Relaxed structures from a DFT study of Au on Al's site in Al2SbAs (P-4m2)

They can include metastable forms and reference structures, such as a clean host or a free molecule. Learned potentials proposed many of the starting structures, and made any amorphous part.

A periodic cell (Al23As12AuSb12, charge -1, net moment 1 μB), relaxed in HSE06:
48
Lattice="-4.1789 -8.3578 -5.9181 4.1789 -8.3578 5.9181 -8.3578 4.1789 5.9181" pbc="T T T"
As -2.088 -10.414 -2.957
As -6.369 -6.27 -2.931
Al -2.092 -12.54 -1.643
Al -6.301 -8.32 -1.6
Al -2.053 -8.326 -1.594
Al -6.32 -4.219 -1.598
Al -2.061 -4.214 -1.589
Sb -8.367 -8.367 0.028
Sb -4.176 -8.348 -0.029
Sb -8.384 -4.153 0.023
Sb -4.186 -4.184 -0.032
Sb 0.014 -4.131 0.03
Al -4.175 -10.452 1.548
Al -0.007 -10.567 1.581
Al -8.365 -6.256 1.59
Al -4.175 -6.262 1.564
Al -0.002 -6.278 1.57
Al -8.336 -2.085 1.634
Al -4.155 -2.098 1.571
Al 0.013 -1.986 1.587
Au 0.011 -14.634 1.723
As -6.255 -10.461 2.923
As -2.101 -10.482 2.943
As 2.074 -10.498 2.947
As -6.255 -6.263 2.937
As -2.088 -6.276 2.943
As 2.07 -6.292 2.938
As -10.348 -2.088 3.007
As -6.223 -2.089 2.958
As -2.078 -2.066 2.953
Al -6.27 -12.547 4.294
Al -6.263 -8.369 4.283
Al -2.089 -8.38 4.299
Al 2.076 -8.39 4.284
Al -6.261 -4.183 4.312
Al -2.076 -4.172 4.298
Al -6.264 0.002 4.324
Sb -8.37 -12.457 5.841
Sb -8.361 -8.457 5.834
Sb -4.179 -8.385 5.902
Sb 0 -8.359 5.903
Sb -8.338 -4.243 5.941
Sb -4.166 -4.187 5.907
Sb 0.011 -4.203 5.898
Al -4.205 -6.29 7.491
Al -0.026 -6.282 7.524
Al -4.191 -2.103 7.511
As -2.125 -6.286 8.854

A periodic cell (Al23As12AuSb12, charge -2), relaxed in HSE06:
48
Lattice="-4.1789 -8.3578 -5.9181 4.1789 -8.3578 5.9181 -8.3578 4.1789 5.9181" pbc="T T T"
As -2.103 -10.394 -2.958
As -6.372 -6.244 -2.913
Al -2.046 -12.488 -1.603
Al -6.298 -8.296 -1.598
Al -2.044 -8.302 -1.595
Al -6.321 -4.191 -1.596
Al -2.05 -4.202 -1.597
Sb -0.015 -16.653 -0.012
Sb -0.012 -12.578 -0.012
Sb -4.157 -12.532 -0.002
Sb 0.019 -8.357 0.043
Sb -8.36 -8.35 0.048
Sb -4.172 -8.33 -0.019
Sb -4.178 -4.158 -0.033
Sb 0.012 -4.154 0.046
Sb -8.386 -4.128 0.03
Al -0.008 -10.503 1.543
Al 0.017 -2.007 1.545
Al -4.195 -10.426 1.58
Al 0.014 -6.256 1.604
Al -8.366 -6.227 1.608
Al -4.174 -6.234 1.572
Al -4.148 -2.077 1.582
Au -0.006 -14.618 1.743
Al -8.35 -2.065 1.653
As -2.099 -10.448 2.945
As 2.056 -10.475 2.951
As -6.267 -10.439 2.974
As 2.079 -6.266 2.989
As -6.247 -6.237 2.95
As -2.09 -6.249 2.964
As -10.362 -2.072 3.014
As -6.22 -2.07 2.965
As -2.067 -2.051 2.957
Al -6.315 -12.551 4.341
Al -2.092 -8.36 4.318
Al 2.125 -8.391 4.321
Al -6.316 -8.327 4.333
Al -6.265 -4.158 4.331
Al -2.074 -4.143 4.322
Al -6.266 0.016 4.343
Sb -4.189 -8.363 5.913
Sb 0.012 -8.34 5.908
Sb -4.168 -4.166 5.933
Al -4.213 -6.277 7.516
Al -0.02 -6.264 7.537
Al -4.195 -2.08 7.55
As -2.119 -6.274 8.865

A periodic cell (Al23As12AuSb12, charge +1, net moment 3 μB), relaxed in HSE06:
48
Lattice="-4.1789 -8.3578 -5.9181 4.1789 -8.3578 5.9181 -8.3578 4.1789 5.9181" pbc="T T T"
Sb -4.169 -8.34 -5.895
As -6.402 -6.266 -2.938
Al -2.095 -12.557 -1.597
Al -6.283 -8.369 -1.62
Al -2.089 -8.371 -1.599
Al -6.28 -4.167 -1.628
Al -2.09 -4.172 -1.604
Sb -4.191 -8.347 -0.025
Sb -8.366 -4.187 0.003
Sb -4.191 -4.188 -0.025
Al -0.01 -10.462 1.64
Al -4.194 -10.438 1.561
Al -8.347 -6.277 1.59
Al -4.181 -6.269 1.575
Al 0.004 -6.268 1.599
Al -8.285 -2.089 1.57
Al -4.167 -2.098 1.562
Al 0.017 -2.075 1.647
Au 0.008 -14.618 1.772
As -6.274 -10.441 2.94
As -2.121 -10.438 2.947
As -2.09 -6.266 2.938
As -2.095 -2.095 2.949
As 2.093 -10.444 2.969
As -10.418 -6.276 2.973
As -6.263 -6.277 2.952
As -10.306 -2.097 2.997
As -6.226 -2.097 2.964
Al -6.254 -12.515 4.296
Al -6.248 -8.372 4.306
Al -2.094 -8.349 4.296
Al 2.081 -8.345 4.319
Al -6.26 -4.191 4.306
Al -2.096 -4.182 4.301
Al -6.264 -0.001 4.305
Sb -8.343 -8.371 5.932
Sb -4.167 -8.353 5.917
Sb -0.009 -8.358 5.909
Sb -8.345 -4.2 5.916
Sb -4.175 -4.18 5.911
Sb -0.007 -4.175 5.905
Sb -8.348 0.026 5.918
Sb -4.185 -0.003 5.92
Al -4.203 -6.263 7.496
Al -0.081 -6.263 7.477
Al -4.184 -2.096 7.501
As -2.132 -6.263 8.886
As -6.263 -2.092 8.871

A periodic cell (Al23As12AuSb12, charge +1, net moment 1 μB), relaxed in HSE06:
48
Lattice="-4.1789 -8.3578 -5.9181 4.1789 -8.3578 5.9181 -8.3578 4.1789 5.9181" pbc="T T T"
Au -4.154 -6.263 -4.085
As -6.427 -6.271 -2.998
Al -2.134 -12.572 -1.602
Al -6.288 -8.347 -1.617
Al -2.074 -8.343 -1.601
Al -6.29 -4.2 -1.622
Al -2.078 -4.194 -1.594
Sb -8.357 -8.353 0.006
Sb -4.181 -8.335 -0.046
Sb -8.353 -4.182 0.013
Sb -4.183 -4.197 -0.037
Al -4.179 -10.431 1.535
Al -8.347 -6.275 1.59
Al -4.183 -6.272 1.568
Al -0.015 -6.269 1.6
Al -8.242 -2.089 1.585
Al -4.152 -2.103 1.554
Al -0.015 -10.509 1.683
Al 0.021 -2.027 1.684
As -6.255 -10.442 2.914
As -2.099 -6.269 2.944
As -2.128 -10.459 2.958
As 2.087 -10.455 2.987
As -10.411 -6.268 2.99
As -6.264 -6.28 2.958
As -10.272 -2.089 2.954
As -6.196 -2.088 2.968
As -2.092 -2.082 2.955
Al -6.229 -12.495 4.302
Al -6.222 -8.391 4.302
Al -2.096 -8.357 4.304
Al 2.042 -8.334 4.317
Al -6.245 -4.186 4.307
Al -2.099 -4.178 4.306
Al -6.252 0.006 4.321
Sb -8.358 -12.454 5.894
Sb -8.355 -8.437 5.887
Sb -4.166 -8.357 5.921
Sb -0.025 -8.353 5.913
Sb -8.342 -4.238 5.907
Sb -4.178 -4.183 5.916
Sb -0.025 -4.185 5.907
Sb -8.347 0.057 5.918
Al -4.215 -6.263 7.502
Al -0.124 -6.264 7.496
Al -4.184 -2.092 7.491
As -2.167 -6.254 8.9
As -6.278 -2.095 8.851

A periodic cell (Al23As12AuSb12, charge +2), relaxed in DD-RSH-CAM:
48
Lattice="-4.1789 -8.3578 -5.9181 4.1789 -8.3578 5.9181 -8.3578 4.1789 5.9181" pbc="T T T"
As -6.305 -6.253 -2.802
As -2.046 -6.254 -2.829
Al -2.132 -12.566 -1.674
Al -2.138 -8.379 -1.571
Al -2.121 -4.132 -1.574
Al -6.305 -8.361 -1.55
Al -6.287 -4.154 -1.534
Sb -4.147 -12.543 0
Sb -4.202 -8.357 0.036
Sb -0.005 -8.435 -0.008
Sb -8.406 -4.166 0.042
Sb -4.185 -4.157 0.042
Al -0.014 -10.572 1.65
Al -4.153 -10.463 1.583
Al -8.354 -6.267 1.595
Al -4.158 -6.26 1.604
Al -0.013 -6.269 1.584
Al -8.402 -2.074 1.603
Al -4.191 -2.077 1.618
Au -0.028 -14.628 1.667
Al -0.016 -1.966 1.664
As -6.26 -10.464 2.901
As -6.261 -6.267 2.935
As -2.094 -10.463 2.986
As -2.074 -6.268 2.957
As -10.434 -6.245 2.957
As -6.29 -2.098 2.977
As -2.103 -2.064 2.993
Al -6.202 -12.541 4.228
Al -6.189 -8.382 4.225
Al 2.031 -8.352 4.243
Al -2.06 -8.354 4.312
Al -6.274 -4.201 4.299
Al -2.068 -4.181 4.31
Al -6.273 0.009 4.273
Sb -8.346 -12.434 5.801
Sb -8.319 -8.466 5.8
Sb -4.161 -8.37 5.911
Sb 0.026 -8.362 5.94
Sb -4.169 -4.182 5.893
Sb -4.237 -0.001 5.947
Sb -8.344 0.085 5.915
Al -4.167 -6.272 7.467
Al 0.058 -6.267 7.5
Al -4.183 -2.109 7.488
As -6.243 -6.288 8.849
As -2.066 -6.28 8.835
As -6.28 -2.103 8.817

A periodic cell (Al23As12AuSb12, net moment 2 μB), relaxed in DD-RSH-CAM:
48
Lattice="-4.1789 -8.3578 -5.9181 4.1789 -8.3578 5.9181 -8.3578 4.1789 5.9181" pbc="T T T"
Au -4.169 -6.264 -4.058
As -6.442 -6.271 -2.993
Al -2.093 -12.553 -1.587
Al -6.293 -8.343 -1.635
Al -2.063 -8.34 -1.615
Al -6.3 -4.201 -1.642
Al -2.069 -4.203 -1.614
Sb -4.184 -8.342 -0.05
Sb -4.187 -4.196 -0.051
Sb 0.006 -16.683 0.012
Sb -8.348 -8.362 0.011
Sb -8.352 -4.175 0.004
Al -4.196 -10.431 1.55
Al -4.145 -2.104 1.548
Al -0.011 -10.48 1.634
Al -8.349 -6.268 1.592
Al -4.184 -6.269 1.562
Al 0.002 -6.268 1.595
Al -8.242 -2.088 1.583
Al 0.026 -2.058 1.637
As -2.124 -10.452 2.941
As -6.267 -10.439 2.943
As -2.096 -6.268 2.934
As -10.266 -2.094 2.949
As -2.084 -2.089 2.945
As 2.077 -10.454 2.98
As -10.42 -6.268 2.981
As -6.259 -6.274 2.953
As 2.085 -6.275 2.963
As -6.188 -2.09 2.962
Al -6.263 -12.511 4.322
Al -6.257 -8.37 4.322
Al -2.1 -8.358 4.292
Al 2.083 -8.352 4.337
Al -6.254 -4.183 4.31
Al -2.097 -4.178 4.297
Al -6.256 0.001 4.325
Sb -8.352 -8.39 5.922
Sb -4.165 -8.356 5.917
Sb -0.023 -8.352 5.904
Sb -8.343 -4.209 5.924
Sb -4.175 -4.178 5.917
Sb -0.019 -4.182 5.904
Sb -8.35 0.031 5.927
Al -4.221 -6.265 7.508
Al -0.128 -6.266 7.496
Al -4.188 -2.094 7.513
As -2.167 -6.261 8.898

A periodic cell (Al23As12AuSb12), relaxed in DD-RSH-CAM:
48
Lattice="-4.1789 -8.3578 -5.9181 4.1789 -8.3578 5.9181 -8.3578 4.1789 5.9181" pbc="T T T"
As -6.381 -6.266 -2.925
Al -2.138 -12.562 -1.651
Al -6.309 -8.315 -1.58
Al -2.057 -8.323 -1.569
Al -6.323 -4.222 -1.574
Al -2.066 -4.2 -1.557
Sb -8.374 -8.355 0.036
Sb -4.18 -8.339 -0.027
Sb -4.191 -4.179 -0.016
Sb -8.384 -4.149 0.045
Sb 0.019 -4.087 0.032
Al -4.159 -10.444 1.531
Al -0.009 -10.598 1.648
Al -8.357 -6.257 1.597
Al -4.18 -6.262 1.569
Al -0.021 -6.272 1.573
Al -8.32 -2.075 1.642
Al -4.16 -2.093 1.576
Au 0.023 -14.623 1.744
Al 0.015 -1.941 1.652
As -6.239 -10.454 2.895
As -2.097 -6.272 2.945
As -2.112 -10.487 2.964
As 2.092 -10.492 2.969
As -6.259 -6.264 2.951
As -10.428 -6.231 2.985
As -10.326 -2.076 3.03
As -6.222 -2.083 2.975
As -2.088 -2.052 2.967
Al -6.225 -12.514 4.28
Al -6.213 -8.384 4.265
Al -2.089 -8.371 4.303
Al 2.023 -8.359 4.275
Al -6.252 -4.183 4.32
Al -2.078 -4.169 4.3
Al -6.258 0.013 4.33
Sb -8.372 -12.396 5.801
Sb -8.354 -8.498 5.794
Sb -4.17 -8.378 5.915
Sb -0.016 -8.352 5.919
Sb -8.334 -4.276 5.94
Sb -4.164 -4.186 5.909
Sb -0.001 -4.2 5.904
Al -4.2 -6.278 7.492
Al -0.039 -6.271 7.528
Al -4.188 -2.101 7.5
As -6.296 -2.108 8.829
As -2.133 -6.268 8.872

A periodic cell (Al23As12AuSb12, charge -1, net moment 1 μB), relaxed in DD-RSH-CAM:
48
Lattice="-4.1789 -8.3578 -5.9181 4.1789 -8.3578 5.9181 -8.3578 4.1789 5.9181" pbc="T T T"
As -2.088 -10.412 -2.957
As -6.377 -6.27 -2.929
Al -2.094 -12.539 -1.647
Al -6.304 -8.32 -1.599
Al -2.05 -8.325 -1.593
Al -6.324 -4.219 -1.597
Al -2.058 -4.214 -1.588
Sb -4.176 -8.349 -0.03
Sb -8.386 -4.151 0.026
Sb -4.187 -4.183 -0.034
Sb 0.016 -4.13 0.031
Al -4.175 -10.452 1.548
Al -0.008 -10.567 1.583
Al -8.364 -6.255 1.591
Al -4.174 -6.261 1.563
Al -0.002 -6.277 1.572
Al -8.332 -2.084 1.638
Al -4.153 -2.098 1.571
Al 0.013 -1.985 1.589
Au 0.011 -14.634 1.724
As -6.254 -10.461 2.923
As -2.102 -10.482 2.944
As 2.073 -10.5 2.947
As -6.254 -6.262 2.935
As -2.088 -6.276 2.943
As 2.07 -6.292 2.938
As -10.341 -2.088 3.01
As -6.219 -2.089 2.959
As -2.078 -2.065 2.954
Al -6.267 -12.548 4.291
Al -6.261 -8.367 4.28
Al -2.088 -8.38 4.298
Al 2.074 -8.391 4.281
Al -6.26 -4.183 4.311
Al -2.075 -4.172 4.297
Al -6.263 0.002 4.323
Sb -8.37 -12.463 5.834
Sb -8.362 -8.45 5.827
Sb -4.178 -8.386 5.902
Sb 0 -8.358 5.903
Sb -8.336 -4.244 5.943
Sb -4.166 -4.187 5.907
Sb 0.011 -4.204 5.899
Sb -4.189 -0.01 5.948
Al -4.207 -6.29 7.49
Al -0.03 -6.282 7.525
Al -4.192 -2.104 7.513
As -2.128 -6.287 8.853

A periodic cell (Al23As12AuSb12, charge -2), relaxed in DD-RSH-CAM:
48
Lattice="-4.1789 -8.3578 -5.9181 4.1789 -8.3578 5.9181 -8.3578 4.1789 5.9181" pbc="T T T"
As -2.105 -10.392 -2.959
As -6.381 -6.244 -2.909
Al -2.047 -12.486 -1.607
Al -6.302 -8.298 -1.597
Al -2.04 -8.303 -1.593
Al -6.325 -4.189 -1.594
Al -2.046 -4.201 -1.595
Sb -0.015 -16.655 -0.017
Sb -0.013 -12.575 -0.017
Sb -4.157 -12.532 -0.002
Sb 0.021 -8.357 0.046
Sb -4.172 -8.33 -0.02
Sb -4.178 -4.157 -0.035
Sb 0.014 -4.154 0.048
Sb -8.388 -4.127 0.032
Sb -8.362 -8.35 0.05
Al -0.009 -10.503 1.542
Al 0.016 -2.007 1.544
Al -4.195 -10.426 1.581
Al 0.014 -6.256 1.606
Al -8.366 -6.227 1.61
Al -4.173 -6.234 1.57
Al -4.147 -2.076 1.582
Au -0.007 -14.617 1.748
Al -8.345 -2.064 1.655
As -2.099 -10.448 2.945
As -6.245 -6.236 2.949
As 2.054 -10.477 2.95
As -6.267 -10.439 2.974
As 2.079 -6.266 2.99
As -2.09 -6.249 2.965
As -10.353 -2.073 3.018
As -6.216 -2.07 2.966
As -2.065 -2.051 2.958
Al -6.314 -12.553 4.337
Al -2.092 -8.36 4.317
Al 2.124 -8.393 4.318
Al -6.315 -8.325 4.33
Al -6.264 -4.158 4.33
Al -2.074 -4.143 4.321
Al -6.266 0.016 4.342
Sb -4.189 -8.363 5.912
Sb 0.012 -8.34 5.907
Sb -4.168 -4.166 5.933
Al -4.215 -6.277 7.516
Al -0.025 -6.264 7.537
Al -4.195 -2.081 7.552
As -2.122 -6.275 8.864

A periodic cell (Al23As12AuSb12, charge +1, net moment 3 μB), relaxed in DD-RSH-CAM:
48
Lattice="-4.1789 -8.3578 -5.9181 4.1789 -8.3578 5.9181 -8.3578 4.1789 5.9181" pbc="T T T"
Sb -4.168 -8.343 -5.9
Au -4.171 -6.26 -4.137
As -6.414 -6.266 -2.935
Al -2.094 -12.556 -1.599
Al -6.285 -8.368 -1.622
Al -2.088 -8.37 -1.601
Al -6.282 -4.168 -1.63
Al -2.088 -4.173 -1.606
Sb -4.191 -8.348 -0.025
Sb -8.367 -4.186 0.004
Sb -4.19 -4.187 -0.026
Al -0.011 -10.464 1.64
Al -4.194 -10.438 1.562
Al -8.348 -6.276 1.591
Al -4.181 -6.269 1.575
Al 0.004 -6.267 1.601
Al -8.279 -2.088 1.572
Al -4.164 -2.097 1.561
Al 0.017 -2.072 1.647
As -6.274 -10.441 2.941
As -2.122 -10.438 2.948
As -6.262 -6.277 2.95
As -2.091 -6.266 2.938
As -2.094 -2.095 2.95
As 2.091 -10.446 2.968
As -10.419 -6.275 2.973
As -10.294 -2.097 3
As -6.221 -2.097 2.965
Al -6.254 -12.517 4.294
Al -6.249 -8.371 4.305
Al -2.094 -8.349 4.295
Al 2.083 -8.348 4.318
Al -6.259 -4.192 4.304
Al -2.096 -4.182 4.299
Al -6.263 -0.001 4.303
Sb -8.343 -8.369 5.927
Sb -4.167 -8.354 5.917
Sb -0.009 -8.357 5.908
Sb -8.344 -4.201 5.917
Sb -4.175 -4.18 5.912
Sb -0.008 -4.176 5.905
Sb -8.347 0.027 5.919
Sb -4.186 -0.003 5.922
Al -4.206 -6.264 7.497
Al -0.087 -6.264 7.478
Al -4.184 -2.097 7.503
As -2.136 -6.264 8.886
As -6.264 -2.093 8.872

A periodic cell (Al23As12AuSb12, charge +1, net moment 1 μB), relaxed in DD-RSH-CAM:
48
Lattice="-4.1789 -8.3578 -5.9181 4.1789 -8.3578 5.9181 -8.3578 4.1789 5.9181" pbc="T T T"
Au -4.156 -6.263 -4.093
As -6.434 -6.271 -2.995
Al -2.134 -12.571 -1.603
Al -6.29 -8.345 -1.619
Al -2.073 -8.34 -1.602
Al -6.293 -4.202 -1.624
Al -2.077 -4.198 -1.595
Sb -8.357 -8.353 0.008
Sb -4.181 -8.336 -0.047
Sb -8.354 -4.18 0.015
Sb -4.184 -4.196 -0.039
Al -4.18 -10.43 1.536
Al -8.347 -6.275 1.591
Al -4.182 -6.272 1.567
Al -0.014 -6.269 1.603
Al -8.241 -2.088 1.59
Al -4.15 -2.103 1.553
Al -0.016 -10.51 1.686
Al 0.022 -2.026 1.688
As -6.256 -10.442 2.914
As -2.1 -6.269 2.944
As -2.13 -10.458 2.959
As 2.086 -10.457 2.987
As -10.41 -6.266 2.992
As -6.263 -6.279 2.956
As -10.268 -2.089 2.956
As -6.192 -2.088 2.967
As -2.091 -2.083 2.956
Al -6.228 -12.496 4.3
Al -6.222 -8.389 4.3
Al -2.096 -8.357 4.304
Al 2.043 -8.337 4.316
Al -6.244 -4.186 4.305
Al -2.099 -4.178 4.305
Al -6.251 0.006 4.32
Sb -8.356 -12.465 5.888
Sb -8.354 -8.426 5.881
Sb -4.166 -8.358 5.922
Sb -0.024 -8.352 5.913
Sb -8.34 -4.238 5.907
Sb -4.178 -4.183 5.916
Sb -0.024 -4.186 5.908
Sb -8.345 0.058 5.918
Al -4.218 -6.264 7.503
Al -0.127 -6.264 7.5
Al -4.184 -2.093 7.493
As -2.171 -6.255 8.9
As -6.277 -2.096 8.854
